CoCu3 intermetallic (Cmmm) by DFT (PBEsol) → longest Cu–neighbour distance in the first coordination sphere 2.527 angstrom
Ti2NiCu intermetallic (P2_1/m), -0.75% uniaxial strain along [001] by DFT (LDA) → longest Cu–neighbour distance in the first coordination sphere 2.604 angstrom, strain averaged over the two transverse directions 0.251 %
AgCuAl (Imm2), +1% uniaxial strain along [001] by DFT (PBE) → longest Cu–neighbour distance in the first coordination sphere 3.222 angstrom, strain averaged over the two transverse directions -0.416 %
orthorhombic Ba2LaCu3O7, -1.5% biaxial strain in the (001) plane by DFT (PBE) → longest Cu–neighbour distance in the first coordination sphere 2.278 angstrom, strain perpendicular to the (001) plane 1.332 %
Cu3In5 intermetallic (Pm), -1% biaxial strain in the (001) plane by DFT (PBEsol) → longest Cu–neighbour distance in the first coordination sphere 3.296 angstrom, strain perpendicular to the (001) plane 1.157 %
Ni3Ag2CuSn2 intermetallic (Pm), +0.5% biaxial strain in the (010) plane by DFT (PBEsol) → longest Cu–neighbour distance in the first coordination sphere 2.813 angstrom, strain perpendicular to the (010) plane -0.487 %
Ni3Cu5 intermetallic (Cm), +1.5% biaxial strain in the (001) plane by DFT (PBEsol) → longest Cu–neighbour distance in the first coordination sphere 2.553 angstrom, strain perpendicular to the (001) plane -1.685 %
AuCuIn8 intermetallic (C222) by DFT (PBEsol) → longest Cu–neighbour distance in the first coordination sphere 2.735 angstrom
TaCu intermetallic (C2/m), +2% biaxial strain in the (010) plane by DFT (PBE) → longest Cu–neighbour distance in the first coordination sphere 3.249 angstrom, strain perpendicular to the (010) plane -2.362 %
Ni2Ag3Cu2Ga intermetallic (Pmmm), at 6 GPa by DFT (PBE) → longest Cu–neighbour distance in the first coordination sphere 2.747 angstrom, volume strain ε_V -4.247 %
PtCu3Al8 intermetallic (C222) by DFT (PBEsol) → longest Cu–neighbour distance in the first coordination sphere 2.618 angstrom
Ti3WIrCu5 intermetallic (Amm2), at 4 GPa by DFT (r2SCAN) → longest Cu–neighbour distance in the first coordination sphere 3.080 angstrom, volume strain ε_V -2.046 %
Cu5CoSn2 intermetallic (Pmm2) by DFT (PBE) → longest Cu–neighbour distance in the first coordination sphere 3.055 angstrom
CoCuSi2 (Pmn21), -0.75% biaxial strain in the (100) plane by DFT (PBE) → longest Cu–neighbour distance in the first coordination sphere 2.720 angstrom
enargite Cu3AsS4, -1% biaxial strain in the (001) plane by DFT (PBE) → longest Cu–neighbour distance in the first coordination sphere 2.316 angstrom, strain perpendicular to the (001) plane 0.567 %
Cu2NiSn intermetallic (Amm2), -1.2% uniaxial strain along [010] by DFT (PBEsol) → longest Cu–neighbour distance in the first coordination sphere 2.864 angstrom, strain averaged over the two transverse directions 0.418 %
copper gallium iodide (CuGaI4) (P2/m), at 4.5 GPa by r2SCAN+D3(BJ) → longest Cu–neighbour distance in the first coordination sphere 2.748 angstrom, volume strain ε_V -12.51 %
MnCu5 (P2/m), +2.25% uniaxial strain along [001] by DFT (PBE) → longest Cu–neighbour distance in the first coordination sphere 2.649 angstrom, strain averaged over the two transverse directions -0.536 %
indium copper oxide (InCu7O4) (P2/m) by DFT (PBEsol) → longest Cu–neighbour distance in the first coordination sphere 1.862 angstrom
Mg6CuSn intermetallic (Amm2), +3% biaxial strain in the (001) plane by DFT (PBE) → longest Cu–neighbour distance in the first coordination sphere 3.404 angstrom, strain perpendicular to the (001) plane -3.710 %
CuAlI3Br (Cm) by PBE+D3(BJ) → longest Cu–neighbour distance in the first coordination sphere 2.840 angstrom
silver copper oxide (Ag2CuO3) (C2/c), +4.5% uniaxial strain along [100] by DFT (PBEsol) → longest Cu–neighbour distance in the first coordination sphere 1.913 angstrom, strain averaged over the two transverse directions -2.334 %
RuCuAl2 (Cmme) by DFT (r2SCAN) → longest Cu–neighbour distance in the first coordination sphere 2.884 angstrom
NiCuZn2 (Pmmm), +2.4% biaxial strain in the (010) plane by DFT (PBE) → longest Cu–neighbour distance in the first coordination sphere 2.782 angstrom, strain perpendicular to the (010) plane -4.111 %
AuCu2 intermetallic (I4/mmm) by DFT (PBEsol) (remark: doubtful) → longest Cu–neighbour distance in the first coordination sphere 3.058 angstrom
Ni4AuCuSn2 intermetallic (Amm2) by DFT (PBEsol) → longest Cu–neighbour distance in the first coordination sphere 2.817 angstrom
β-Cu2P2O7, +0.5% biaxial strain in the (100) plane by DFT (PBEsol) (remark: not the ground state) → longest Cu–neighbour distance in the first coordination sphere 1.980 angstrom, strain perpendicular to the (100) plane -0.343 %